Formula  Symmetry  Case  Functional  Result
tin lead cadmium sulfide (Sn₂PbCdS₄)  Cmmm, No. 65  -  DFT-PBEsol  min. optical phonon freq. at Γ (imag. as negative) 38.16 cm^-1
barium yttrium cobalt oxide (BaYCo₂O₅)  P4/mmm, No. 123  FM ordering  DFT-PBEsol  N(E) within ~0.2 eV of EF 0.722 states/eV per atom; spin polarization near the Fermi level -62.46 %; maximum site-projected spin moment 0.682 μ_B